Calculated properties

We ran HSE06 ΔSCF on r²SCAN+rVV10 geometries on a Ta atom (in C10H31N5Ta; bonded to 5 N, and to O of the surface) of reacted Ta(NMe2)5 (turned into C10H31N5Ta (with H from the slab, on Ga and O)) on a-InGaZnO₄ (6.9 OH/nm²) (adsorbate coverage of 0.86 per nm²) (remark: its lab check passed, but had no case like this; one small patch, and a learned potential made the glass; the surface is metastable, as it has a lower form; its calibration, in a metal, may not carry over; other products may be lower; less sure for a transition metal in a compound) and found that its EB(Ta 4f7/2) (adsorbate-free surface E_vac = 0, calibrated to one experimental line) is 30.08 eV.

We ran RPBE ΔSCF on r²SCAN+rVV10 geometries on a surface Ta atom (bonded to 5 N, and to Cl of the adsorbate; 0.6 Å below the adsorbate-free surface's top heavy atom; one of 2 alike) beside reacted SiH2Cl2 (split into ClH2Si (on Ta) and Cl (on Ta)) on clean, distorted cubic TaN(100) surface (adsorbate coverage of 0.65 per nm²) (remark: its lab check passed, but had no case like this; the thin slab distorts; the surface is metastable, as it has a lower form; the slab is probably too thin, so it may be 0.4 eV off; its calibration, in a metal, may not carry over; other products may be lower) and found that its binding energy of the Ta 4f7/2 photoemission line (zero at the Fermi level, calibrated using one measured line) is 23.81 eV.

When a Ta atom (bonded to 5 O) of gaseous pentaethoxotantalum (Ta(OEt)5) (single molecule in vacuum) is calculated with RPBE ΔSCF on r²SCAN+rVV10 geometries (remark: its lab check passed, but lacked some of these elements; its calibration, in a metal, may not carry over; less sure for a transition metal in a compound), the vacuum-referenced Ta 4f7/2 core-level binding energy calibrated against one experimental peak is 30.68 eV.

We ran PBEsol ΔSCF on r²SCAN+rVV10 geometries on a-Ta₂O₅ (4.7 OH/nm²) (remark: its lab check passed, but had no case like this; one small patch, and a learned potential made the glass; the surface is metastable, as it has a lower form; its calibration, in a metal, may not carry over) and found that its binding energy Eb of the 4f7/2 level of interior tantalum approximately 6 Å deep (with respect to the vacuum level, aligned to one measured peak) is 30.48 eV.

We ran PBEsol ΔSCF on r²SCAN+rVV10 geometries on a surface Ta atom (bonded to 10 Ta, and to Cl of the adsorbate; level with the adsorbate-free surface's top heavy atom; one of 6 alike) beside reacted AlCl3 (split into Al (on Ta) and 3 × Cl (on Ta)) on clean (110) surface of tantalum (adsorbate coverage of 0.81 per nm²) (remark: its lab check passed, but had no case like this; other products may be lower) and found that its binding energy of the Ta 4f7/2 photoemission line (zero at the Fermi level, calibrated using one measured line) is 22.00 eV and its Ta 4f7/2 binding energy shift relative to the substrate peak is 0.43 eV.

When a Ta atom (bonded to 5 Cl, and to O of the surface) of intact adsorbed TaCl5 on hydroxylated α-Al₂O₃(0001) termination with 15.3 μ-OH/nm² (adsorbate coverage of 0.73 per nm²) is calculated with PBEsol ΔSCF on r²SCAN+rVV10 geometries (remark: its lab check passed, but had no case like this; its calibration, in a metal, may not carry over; a bond of the surface opens; less sure, as electrons probably drifted into a level that the hole pulls down; less sure for a transition metal in a compound), the EB(Ta 4f7/2) (adsorbate-free surface E_vac = 0, calibrated to one experimental line) is 30.67 eV.

When a Ta atom (bonded to 5 N, and to 2 Al of the surface) of intact adsorbed Ta(NMe2)5 on bare RuAl(110) (coverage 1.00 per nm²) is calculated with r²SCAN ΔSCF on r²SCAN+rVV10 geometries (remark: its lab check passed, but had no case like this; its calibration, in a metal, may not carry over; at best metastable, as a reacted form is lower; less sure for a transition metal in a compound), the binding energy of the Ta 4f7/2 photoemission line (zero at the Fermi level, calibrated using one measured line) is 24.43 eV.

We ran HSE06 ΔSCF on r²SCAN+rVV10 geometries on a Ta atom (in Cl3H3HfO4Ta; bonded to 4 O, and to O of the surface) of the adsorbed product of the step Ta-O-H* + HfCl4 → Ta-O-HfCl3* + HCl (earlier: TaCl5 binds at O-H and loses Cl as HCl, then H2O replaces the grafted group's Cl with OH, releasing HCl (four times)) on silanol-terminated SiO₂ (α-cristobalite, (101) face) with 4.9 single ≡Si–OH sites per nm² (adsorbate coverage of 0.61 per nm²) (remark: its lab check passed, but had no case like this; its calibration, in a metal, may not carry over; the product may have lower forms; less sure for a transition metal in a compound) and found that its EB(Ta 4f7/2) (adsorbate-free surface E_vac = 0, calibrated to one experimental line) is 32.72 eV.

We ran PBEsol ΔSCF on r²SCAN+rVV10 geometries on a Ta atom (bonded to 5 Cl, and to O of the surface) of intact adsorbed TaCl5 on a-HfO₂ (6.7 OH/nm²) (adsorbate coverage of 0.84 per nm²) (remark: its lab check passed, but had no case like this; one small patch, and a learned potential made the glass; its calibration, in a metal, may not carry over; a bond of the surface opens; less sure for a transition metal in a compound) and found that its EB(Ta 4f7/2) (adsorbate-free surface E_vac = 0, calibrated to one experimental line) is 30.55 eV.

We ran PBEsol ΔSCF on r²SCAN+rVV10 geometries on a Ta atom (in Cl4H5HfN3Ta; bonded to 2 N and 4 Cl) of the adsorbed product of the step Hf-N-H* + TaCl5 → Hf-N-TaCl4* + HCl (earlier: HfCl4 binds at N-H and loses Cl as HCl, then NH3 replaces the grafted group's Cl with NH2, releasing HCl (three times)) on β-Si3N4(0001) with 6.0 NH2 and 6.0 NH per nm² (coverage 0.67 per nm²) (remark: its lab check passed, but had no case like this; its calibration, in a metal, may not carry over; the product may have lower forms; less sure for a transition metal in a compound) and found that its EB(Ta 4f7/2) (adsorbate-free surface E_vac = 0, calibrated to one experimental line) is 28.86 eV.

When a Ta atom (bonded to 5 N) of gaseous pentakis(dimethylamido)tantalum (Ta(NMe2)5) (single molecule in vacuum) is calculated with PBEsol ΔSCF on r²SCAN+rVV10 geometries (remark: its lab check passed, but lacked some of these elements; its calibration, in a metal, may not carry over; less sure for a transition metal in a compound), the vacuum-referenced Ta 4f7/2 core-level binding energy calibrated against one experimental peak is 28.90 eV.

We ran PBEsol ΔSCF on r²SCAN+rVV10 geometries on a Ta atom (bonded to 5 Cl, and to Co and 3 Si of the surface) of intact adsorbed TaCl5 on adsorbate-free CoSi₂(111) cut to expose an intact Si-Co-Si sandwich layer (adsorbate coverage of 0.91 per nm²) (remark: its lab check passed, but had no case like this; its calibration, in a metal, may not carry over; at best metastable, as a reacted form is lower; less sure for a transition metal in a compound) and found that its binding energy of the Ta 4f7/2 photoemission line (zero at the Fermi level, calibrated using one measured line) is 24.41 eV.

When a Ta atom (bonded to 5 Cl, and to 2 Cu of the surface) of intact adsorbed TaCl5 on bare Cu(111) (coverage 1.14 per nm²) is calculated with RPBE ΔSCF on r²SCAN+rVV10 geometries (remark: its lab check passed, but had no case like this; its calibration, in a metal, may not carry over; less sure for a transition metal in a compound), the binding energy of the Ta 4f7/2 photoemission line (zero at the Fermi level, calibrated using one measured line) is 24.41 eV.

We ran r²SCAN ΔSCF on r²SCAN+rVV10 geometries on a Ta atom (bonded to 5 F, and to Ni of the surface) of intact adsorbed TaF5 on bare, unpassivated (110) NiAl (adsorbate coverage of 1.08 per nm²) (remark: its lab check passed, but had no case like this; its calibration, in a metal, may not carry over; less sure for a transition metal in a compound) and found that its binding energy of the Ta 4f7/2 photoemission line (zero at the Fermi level, calibrated using one measured line) is 25.83 eV.